Computed values

According to r2SCAN with HSE06 band edges, Sr on Al's site in Ga3AlP4 [P-43m] (an ordered alloy, in the growth that favours it most, with chemical potentials relative to the elements of -2.39 eV for Sr and -1.25 eV for Al) (remark: not converged with the cell's size; the defect may not keep this charge in a larger cell; not checked against measurements) has a defect formation energy ΔHD,q (q = +2, EF = EV) of 4.14 eV. At the r2SCAN with HSE06 band edges level, the point defect Re_{Mg} in MgSe₄Zn₃ [P4̄3m] (ordered alloy, chemical potentials vs. elemental references: 0 eV (Re), 0 eV (Mg)) (remark: not checked against measurements) shows a defect formation energy ΔHD,q (q = +2, EF = EV) of 3.27 eV, a defect formation energy ΔHD,q (q = +1, EF = EV) of 4.06 eV, a defect formation energy ΔHD,q (q = 0, EF = EV) of 5.92 eV, a defect formation energy ΔHD,q (q = -1, EF = EV) of 8.67 eV, a defect formation energy ΔHD,q (q = -2, EF = EV) of 12.05 eV and a formation energy for EF in the middle of the band gap of 5.38 eV. At the r2SCAN with HSE06 band edges level, the point defect Pt_{La} in A-La₂O₃ (at the chemical-potential limit giving the lowest formation energy, Δμ(Pt) = -0.49 eV, Δμ(La) = -7.53 eV (elemental references)) (remark: an unsure finite-size correction; not checked against measurements) shows a defect formation energy ΔHD,q (q = +6, EF = EV) of -3.40 eV. At the r2SCAN+rVV10 with HSE06 band edges level, Er on Mo's site in 3R-MoS2 [R3m] (in the growth that favours it most, with chemical potentials relative to the elements of -5.88 eV for Er and -2.91 eV for Mo) (remark: the guest's 4f shell is frozen; not checked against measurements) shows a defect formation energy ΔHD,q (q = -1, EF = EV) of 3.92 eV, a defect formation energy ΔHD,q (q = -2, EF = EV) of 4.74 eV and a formation energy for EF in the middle of the band gap of 3.20 eV. According to r2SCAN with HSE06 band edges, the point defect P_{O} in YAG (Al₅O₁₂Y₃) [Ia3̄d] (at the chemical-potential limit giving the lowest formation energy, Δμ(P) = -0.05 eV, Δμ(O) = -4.25 eV (elemental references)) (remark: an unsure finite-size correction; not checked against measurements) has a defect formation energy ΔHD,q (q = +7, EF = EV) of -11.85 eV. At the HSE06 level, Pt on Hf's site in HfZrO4 [Cmmm] (with the pure elements as reservoirs) (remark: a hybrid suits this metal reservoir poorly; not checked against measurements) shows a defect formation energy ΔHD,q (q = -2, EF = EV) of 16.48 eV and a defect formation energy ΔHD,q (q = -4, EF = EV) of 24.43 eV. At the r2SCAN with HSE06 band edges level, the point defect Be_{Zr} in O₄SiZr [I4₁/amd] (at the chemical-potential limit giving the lowest formation energy, Δμ(Be) = -4.91 eV, Δμ(Zr) = -9.29 eV (elemental references)) (remark: not checked against measurements) shows a defect formation energy ΔHD,q (q = +2, EF = EV) of 4.38 eV, a defect formation energy ΔHD,q (q = +1, EF = EV) of 5.61 eV, a defect formation energy ΔHD,q (q = 0, EF = EV) of 6.45 eV, a defect formation energy ΔHD,q (q = -2, EF = EV) of 9.28 eV and a formation energy for EF in the middle of the band gap of 2.83 eV. At the r2SCAN+rVV10 with HSE06 band edges level, the point defect Mn_{Mg} in MgSe₂Zn [P4̄m2] (chemically ordered alloy, growth conditions giving the lowest formation energy, Δμ(Mn) = -1.79 eV, Δμ(Mg) = -2.75 eV with respect to elemental Mn and Mg) (remark: the defect may not keep this charge in a larger cell; not checked against measurements) shows a defect formation energy ΔHD,q (q = +2, EF = EV) of -0.20 eV and a defect formation energy ΔHD,q (q = -1, EF = EV) of 3.94 eV.